Calculated properties

DFT (r2SCAN) gives CaMgAsH (space group #156) an electronic permittivity of 6.97, a lowest optical vibration at Γ of 134 cm⁻¹, a highest vibration at Γ, with the longitudinal shift of 1244 cm⁻¹ and a mean frequency of the polar vibrations of 159 cm⁻¹. DFT (r2SCAN) predicts that NaCaSb (space group #189) has an electronic permittivity of 8.38. DFT (r2SCAN) gives K3SrB5O10 (space group #2) an electronic permittivity of 2.44. DFT (r2SCAN) gives CaPb2O3 (space group I4/mmm) an electronic permittivity of 7.16, a lowest optical vibration of -114 cm⁻¹ and a highest vibration at Γ, with the longitudinal shift of 515 cm⁻¹. DFT (r2SCAN) gives potassium aluminum tetrafluoride (KAlF4) (space group #127) an electronic permittivity of 1.94, a lowest optical vibration of -39 cm⁻¹ and a highest vibration at Γ, with the longitudinal shift of 769 cm⁻¹. DFT (r2SCAN) gives Ca4SmO(BO3)3 (space group Cm) an electronic permittivity of 3.04, a lowest optical vibration at Γ of 26 cm⁻¹, a highest vibration at Γ, with the longitudinal shift of 1359 cm⁻¹ and a mean frequency of the polar vibrations of 181 cm⁻¹. DFT (r2SCAN) predicts that hafnium carbodiimide (Hf(CN2)2) (space group #15) has an electronic permittivity of 4.22. DFT (r2SCAN) gives strontium fluorosilicate (SrSiF6) (space group #225) an electronic permittivity of 1.74, a lowest optical vibration at Γ of -30 cm⁻¹ and a highest vibration at Γ, with the longitudinal shift of 822 cm⁻¹.